First-principles data

Q: What does RPBE give for adsorbed NH2 on the NH-terminated TiN(111) surface, with NH groups occupying all of the next N positions (molecularly adsorbed at 1.08 per nm²) (remark: not checked against measurements; an idealized termination; at best metastable, as a reacted form is lower in r2SCAN+rVV10; a bond of the surface opens)?
A: The adsorbate binding energy E_b (more negative = stronger binding) is -1.64 eV.

Q: What does PBEsol ΔSCF on HSE06 geometries give for a Si atom (bonded to 1 H at 1.53 Å and 3 O at 1.60 to 1.61 Å; bonded to the added H; 1.2 Å into the amorphous SiO2 from the interface) at an O vacancy with added H (charge +1; 0.4 Å into the amorphous SiO2 from the interface) in a stack of amorphous SiO2 on amorphous InGaZnO4 (remark: atoms' shifts narrowly missed their lab check; one small model of the interface; the frozen core made Si's shifts 12% too large in test molecules)?
A: The ΔBE(Si 2p) vs. the interior mean of defect-free amorphous SiO2 is -0.39 eV, the Si 2p ΔBE (initial-state part, ref. mean BE inside a-SiO2 without the defect) is 0.19 eV and the screening contribution to the Si 2p binding-energy shift with respect to the average inside the a-SiO2 without the defect is -0.58 eV.

Task: estimate the LAK on r2SCAN geometries result for an O atom (bonded to 2 In and 2 Zn; 3.00 Å from the defect) at interstitial H (charge -1; as H on metal; nearest metals Zn at 1.6 Å, Zn at 2.6 Å, Ga at 2.7 Å, Zn at 3.1 Å and In at 3.1 Å) in InGaZnO4 (amorphous, low density, 5.24 g/cm³) (remark: such values missed their lab check; a learned potential made the glass; usually not the lowest form at this charge).
Answer: C_Q (e²qQ/h) of ¹⁷O -2.07 MHz

Q: What does PBE0-D3(BJ)//ωB97X-D3(BJ) give for the gas-phase DEA channel Co(SiH3)(CO)2 + e⁻ → Co(CO)2⁻ + SiH3 (remark: not checked against measurements; a ground state's spin is unsure)?
A: The thermodynamic threshold energy at 0 K is 1.04 eV.